A Ga atom (bonded to 4 O; to 5 O without the defect; 2.24 Å from the defect) at an O vacancy holding one H (charge -1; as H on metal; the missing O was bonded to 1 In, 2 Ga and 1 Zn; nearest metals Ga at 2.0 Å, Zn at 2.0 Å, Ga at 2.2 Å, In at 2.4 Å and Zn at 3.3 Å) in amorphous-phase InGaZnO4 was studied in HSE06 on r²SCAN geometries (remark: such values missed their lab check; a learned potential made the glass; it may ionize in a larger cell; metals trap two of the electrons, and in HSE06 such forms are almost never as stable as charge +1), where its quadrupole coupling C_Q of ⁷¹Ga equals 19.0 MHz.